Simulation summary

monoclinic HfO2 [No. 14], Sn_Hf-H_i complex, charge +1, atom: Sn with 7 O at 2.02 to 2.35 Å, part of the defect / r2SCAN ΔSCF (remark: such values missed their lab check, which had only other elements) / Sn 3d core-level shift with respect to Sn_Hf in the 0 charge state: 0.43 eV / initial-state Sn 3d binding-energy shift with respect to the Sn_Hf defect with charge 0: 0.43 eV / final-state relaxation contribution to the Sn 3d BE shift (reference: Sn on the Hf sublattice at charge 0): 0.00 eV
rutile SnO2 [P42/mnm], vacancy of O next to a vacancy of Sn, charge -2, atom: Sn with 5 O at 1.93 to 2.10 Å, 2.3 Å from the defect / HSE06 ΔSCF on r2SCAN geometries (remark: such values missed their lab check, which had only other elements) / EB(Sn 3d) − EB(Sn 3d, perfect crystal): -0.37 eV
bixbyite In2O3 [Ia-3], N on O's site next to Sn on In's site, charge 0, on the In site with 6 O at 2.18 Å, atom: Sn with 1 N at 2.07 Å and 5 O at 2.12 to 2.13 Å, part of the defect / HSE06 ΔSCF on r2SCAN geometries (remark: such values missed their lab check, which had only other elements) / Sn 3d core-level shift with respect to Sn_In in the +1 charge state: -0.75 eV